Computed values

formula & space group & theory & result \\
\hline
ScMg2Pd9 & P4/mmm & r2SCAN & Bader partial charge averaged over Sc sites 1.67 e; Bader partial charge averaged over Mg sites 1.62 e; Bader partial charge averaged over Pd sites -0.54 e \\
SrPt2S4 & P21/m & r2SCAN & Bader partial charge averaged over Sr sites 1.59 e; Bader partial charge averaged over Pt sites 0.21 e; Bader partial charge averaged over S sites -0.50 e \\
Th₂CH₂ & P-3m1 & r2SCAN & Bader partial charge averaged over Th sites 1.85 e; Bader partial charge averaged over C sites -2.16 e; Bader partial charge averaged over H sites -0.77 e \\
W₂RhB₂ & P4/mbm & r2SCAN & Bader partial charge averaged over W sites 0.97 e; Bader partial charge averaged over Rh sites -0.65 e; Bader partial charge averaged over B sites -0.64 e \\
Pt₄Cu₂Ga & P1 & r2SCAN & Bader partial charge averaged over Pt sites -0.40 e; Bader partial charge averaged over Cu sites 0.34 e; Bader partial charge averaged over Ga sites 0.90 e \\
Ti₂MoSn & P4/mmm & r2SCAN & Bader partial charge averaged over Ti sites 1.06 e; Bader partial charge averaged over Mo sites -1.07 e; Bader partial charge averaged over Sn sites -1.05 e \\
BaAsS₃ & P2₁/c & r2SCAN+rVV10 & Bader partial charge averaged over Ba sites 1.54 e; Bader partial charge averaged over As sites 0.92 e; Bader partial charge averaged over S sites -0.82 e \\
LaMg₄Pd₂ & Cmmm & r2SCAN & Bader partial charge averaged over La sites 1.54 e; Bader partial charge averaged over Mg sites 0.98 e; Bader partial charge averaged over Pd sites -2.74 e \\
hexagonal gadox & - & r2SCAN & Bader partial charge averaged over Gd sites 2.07 e; Bader partial charge averaged over O sites -1.38 e; Bader partial charge averaged over S sites -1.38 e \\
K₂SrZn₂O₄ & C2/m & r2SCAN & Bader partial charge averaged over K sites 0.82 e; Bader partial charge averaged over Sr sites 1.56 e; Bader partial charge averaged over Zn sites 1.15 e; Bader partial charge averaged over O sites -1.37 e \\
MgAuIn & F-43m & r2SCAN & Bader partial charge averaged over Mg sites 1.57 e; Bader partial charge averaged over Au sites -1.85 e; Bader partial charge averaged over In sites 0.28 e \\
CuScGeSe₃ & Cmcm & r2SCAN & Bader partial charge averaged over Cu sites 0.26 e; Bader partial charge averaged over Sc sites 1.76 e; Bader partial charge averaged over Ge sites 0.71 e; Bader partial charge averaged over Se sites -0.91 e \\